Computed values

bare Ru(0001), reaction [C4H7O]* + Hf(NMe2)4 → NMe2* + [C4H7O]Hf(NMe2)3* (Hf(NMe2)4 = tetrakis(dimethylamido)hafnium) at a full inhibitor layer of butanal (bound by butanal → C4H7O* + ½ H2; 3.8 per nm²), less one molecule per cell,, 1.57 nm² cell; rev-vdW-DF2//r²SCAN+rVV10 (remark: not checked against measurements; from a constrained structure, not a true saddle); TS energy relative to separated reactants 0.00 eV; energy barrier with respect to the adsorbed state 0.55 eV